Computed values

Calculations on the reaction Ni(EtCp)2(g) + 3 AlH3(N(CH3)3)(g) → NiAl3(s) + 2 EtCpH(g) + 3 N(CH3)3(g) + 7/2 H2(g) (EtCpH: 1-ethylcyclopentadiene) with ωB97M(2) with measured sublimation enthalpies and rev-vdW-DF2's formation energy of the solid (remark: the same calculation in ωB97M-V missed its lab check) yield a reaction enthalpy at 298 K of -0.94 eV.

Calculations on the reaction Ru(acac)3(g) + Al(CH3)3(g) → RuAl(s) + Hacac(g) + 2 CH3CCC(CH3)O(g) + 3/2 HCHO(g) + 3/2 CH4(g) + 1/2 H2O(g) (Hacac: acetylacetone (enol), acac: acetylacetonate) with ωB97M(2) with measured sublimation enthalpies and rev-vdW-DF2's formation energy of the solid (remark: the same calculation in ωB97M-V missed its lab check) yield a reaction enthalpy at 298 K of 3.17 eV.

Calculations on the reaction NiCp2(g) + 10 O2(g) → Ni(s) + 10 CO2(g) + 5 H2(g) with ωB97M-V with measured sublimation enthalpies (remark: this method missed its lab check) yield a reaction enthalpy at 298 K of -43.18 eV.

With ωB97M-V with measured sublimation enthalpies and rev-vdW-DF2's formation energy of the solid, we obtain for the reaction 5 Mo((CH3)3CN)2(N(CH3)2)2(g) + 3/2 Si2Cl6(g) → Mo5Si3(s) + 10 CH3C(CH2)CH3(g) + 10 CH3NCH2(g) + 11/2 H2(g) + 5 N2(g) + 9 HCl(g) (remark: this method missed its lab check) a reaction enthalpy at 298 K of 11.83 eV.

Calculations on the reaction Ni(acac)2(g) + SiH3Cl(g) → NiSi(s) + 2 Hacac(g) + HCl(g) (Hacac: acetylacetone (enol), acac: acetylacetonate) with ωB97M-V with measured sublimation enthalpies and rev-vdW-DF2's formation energy of the solid (remark: this method missed its lab check) yield a reaction enthalpy at 298 K of -1.03 eV.

With CCSD(T) with measured sublimation enthalpies and rev-vdW-DF2's formation energy of the solid, we obtain for the deposition of TiSi(s) from Ti(C₆H₆)₂(g) and 1/3 Si₃H₈(g), releasing 2 C₆H₆(g) and 4/3 H₂(g) a reaction enthalpy at 298 K of -1.72 eV.

With ωB97M-V with measured sublimation enthalpies, we obtain for the reaction Ir(CH2CHCH2)(CO)3(g) + 17/2 O3(g) → Ir(s) + 3 CO2(g) + 3 CO(g) + 17/2 O2(g) + 5/2 H2O(g) (remark: this method missed its lab check) a reaction enthalpy at 298 K of -33.85 eV.

Calculations on the reaction Ti(N(CH3)2)3Cp(g) + 4 SiH3Cl(g) → TiSi2(s) + CpH(g) + 3 CH3NCH2(g) + 2 SiCl2(g) + 7 H2(g) with ωB97M(2) with measured sublimation enthalpies and rev-vdW-DF2's formation energy of the solid (remark: the same calculation in ωB97M-V missed its lab check) yield a reaction enthalpy at 298 K of 6.27 eV.